Calculated properties

We ran PBE0-D3(BJ)//ωB97X-D3(BJ) on the gas-phase dissociative ionization e⁻ + GeH3(OiPr) → GeH2(OiPr) + H⁺ + 2 e⁻ (remark: not checked against measurements) and found that its thermochemical threshold at 0 K is 16.98 eV.
We ran HSE on Mn on Si's site in β-Si3N4 (space group P63/m) (charge +1, spin 1, about Cs symmetry, nucleus: Si with 4 N at 1.72 to 1.78 Å, 3.02 Å from the atom with the most spin) (remark: the isotropic part lacks core polarization) and found that its ²⁹Si principal hyperfine coupling constant (smallest in magnitude) is -7.40 MHz, its ²⁹Si principal hyperfine coupling constant (intermediate in magnitude) is -7.46 MHz and its largest-magnitude principal component of A(²⁹Si) is -10.4 MHz.
When the dissociation of Ru(acac)2* into Ru(CH3C(O)CHC(CH2)O)(acac)* and H* on the Ru(0001) surface (acac: acetylacetonate) is calculated with rev-vdW-DF2 (remark: this method puts whole depositions too far uphill), the energy change of the surface reaction, each species adsorbed on its own is -0.67 eV.
We ran LDA on GaN (wurtzite) ((0001) film, +3% epitaxial strain) (remark: the same calculation in r2SCAN+rVV10 missed its lab check) and found that its εxx^∞ (x ⊥ c) is 5.96 and its high-frequency relative permittivity ε∞ along c is 5.90.
We ran harmonic transition-state theory on RPBE//rev-vdW-DF2 on the elementary step AlH(CH3)2Cl* + TaCl4* → Ta(CH3)Cl4* + AlH(CH3)Cl* on Al-terminated Al3Ta(110) (remark: the program warned about an electronic state; the saddle is only one stage's, and another may be higher; the barrier may be too low, as DFT didn't follow the whole path; DFT didn't follow the whole path) and found that its log₁₀(k1/s⁻¹), forward step, per site with θ = 1 for each adsorbed reactant, T = 200 °C is -15.2, its log₁₀(k1/s⁻¹), forward step, per site with θ = 1 for each adsorbed reactant, T = 300 °C is -10.6 and its log₁₀(k1/s⁻¹), forward step, per site with θ = 1 for each adsorbed reactant, T = 400 °C is -7.4.
We ran transition-state theory on rev-vdW-DF2//r2SCAN+rVV10 on the reaction O-[C5H13O2Si]* + HfCl4 → O-HfCl3* + [C5H13O2Si]Cl at a full inhibitor layer of trimethoxy(propyl)silane (bound by Si(nPr)(OMe)3 + H* → SiC5H13O2* + CH4O; 1.6 per nm²), less one molecule per cell, on amorphous Ta2O5 with 4.7 OH per nm² (1.27 nm² cell, gas at 10 Pa) (remark: not checked against measurements; one patch of a glass that a learned potential made; the slab has a lower form; with estimated vibrations) and found that its log10 of the net rate per site in s⁻¹ at 150 °C, ignoring competing reactions is -16.7, its log10 of the net rate per site in s⁻¹ at 250 °C, ignoring competing reactions is -11.3 and its log10 of the net rate per site in s⁻¹ at 350 °C, ignoring competing reactions is -9.5.
We ran PBE0-D3(BJ)//ωB97X-D3(BJ) on the electron-attachment-induced cleavage of vapor-phase RuS3 into neutral RuS2 and the atomic sulfur anion (remark: not checked against measurements; the double hybrid and the other functionals disagree; a ground state's spin is unsure) and found that its thermochemical threshold at 0 K is 1.76 eV.
When Sr-doped, O-deficient tetragonal Hf0.5Zr0.5O2 (P42/nmc) with Sr on 3.12% of cation sites and compensating vacancies on 1.56% of O sites (lattice-matched to the polar phase's (111) plane under -1% biaxial strain, own minimum-energy orientation, cation disorder from a single Zr16Hf15SrO63 SQS) is calculated with r2SCAN+rVV10 (remark: not checked against measurements; the tetragonal cell is distorted, and is tetragonal only on average), the pseudocubic lattice parameter, shortest axis is 5.098 Å, the intermediate pseudocubic lattice constant is 5.104 Å and the longest pseudocubic lattice parameter is 5.166 Å.
When an isolated pair of neutral Be and P atoms (lowest electronic state found, relative to the separate atoms) is calculated with scalar-relativistic LDA (remark: not checked against measurements), the interaction potential at an internuclear distance of 0.07 Å is 7853.9 eV, the interaction potential at an internuclear distance of 0.1 Å is 4679.0 eV, the interaction potential at an internuclear distance of 0.125 Å is 3291.7 eV, the interaction potential at an internuclear distance of 0.15 Å is 2433.3 eV, the interaction potential at an internuclear distance of 0.2 Å is 1481.2 eV and the interaction potential at an internuclear distance of 0.25 Å is 992.7 eV.
When HF on AlN(0001) covered by F at three-quarters of a monolayer, counted per top Al atom (molecularly adsorbed at 1.00 per nm²) is calculated with r2SCAN+rVV10 (remark: not checked against measurements; partly dissociated, with a bond stretched by over 18%; the slab has an unscreened polarization field; a bond of the surface opens), the adsorption energy, defined as E(adsorbate/surface) − E(surface) − E(free adsorbate) is -1.70 eV.
We ran r2SCAN+rVV10 on the 180° domain wall on (010) in polar orthorhombic (Pca21) ZrO2 (Pbca-like wall (tetragonal pattern reversed, polar layers in register), +2% biaxial strain across the polar axis) and found that its avg. Zr bond length, mid-domain is 2.181 Å, its average zirconium bond length at the domain wall is 2.177 Å and its mean zirconium bond length at the transition state of the moving domain wall is 2.169 Å.
We ran LAK on r2SCAN geometries on an O atom (bonded to 2 Ga and 2 Zn at 1.87 to 2.25 Å) in amorphous InGaZnO_x (In/Ga/Zn molar ratio 1/1/4) (defect-free quenched configuration #4) (remark: such values missed their lab check; a learned potential made the glass; the sign means little, as η is near 1) and found that its ¹⁷O C_Q is 2.29 MHz.
We ran transition-state theory on rev-vdW-DF2//r2SCAN+rVV10 on the reaction OH* + BuPO3H2 → O2P(OH)Bu* + H2O (BuPO3H2 = butylphosphonic acid) on wz-CoO(0001) with 5.7 bridging OH nm⁻², as a model of the native oxide on cobalt (1.40 nm² supercell, gas pressure 10 Pa) (remark: this method missed its lab check on sticking probabilities; an upper limit; no saddle was found; this method nearly closes the oxide's gap; with estimated vibrations) and found that its log10 of the probability of reaction per gas-surface collision at 250 °C is 0.0.
We ran HSE on interstitial H near the interface of amorphous Al2O3 on amorphous InGa3Zn2O8 (2.4 Å into the amorphous Al2O3 from interface 2, bonded to 1 O at charge +1, bonded to 2 Al at charge -1) (remark: one site in one model; one charge is only metastable; this method missed its lab check; includes rebonding) and found that its 1D configuration coordinate offset ΔQ, charge states +1/-1 is 7.1 amu^½ Å.
When a Si atom (bonded to 1 N at 1.77 Å and 3 Si at 2.35 to 2.41 Å; 0.6 Å into the Si from the interface) in a stack of Si3N4/Si(111) is calculated with r2SCAN ΔSCF on HSE06 geometries (remark: atoms' shifts narrowly missed their lab check; one small model of the interface; the frozen core made Si's shifts 12% too large in test molecules), the Si 2p binding energy shift relative to the average inside the Si layer is 0.77 eV.
We ran GGA-PBEsol on rutile-structured TiO2 with Al-for-Ti and F-for-O substitutions (1 and 1, respectively, per 8-f.u. supercell) (lowest-energy configuration found, (110) film epitaxially strained to MoO2, space group P1, ideal rutile axes with a ≤ b, single domain at 0 K and constant strain) (remark: the same calculation in r2SCAN+rVV10 missed its lab check; the cell is polar, so this may be a frozen ferroelectric's response; undoped rutile TiO2 comes out much too soft) and found that its through-thickness large-signal dielectric constant κ for a ±1 MV/cm field swing is 55.6, its out-of-plane induced polarization at 1 MV/cm (stiffer sense) is 4.42 μC cm⁻² and its stored energy density U (E = 1 MV/cm, out of plane, stiffer polarity) is 2.15 J/cm³.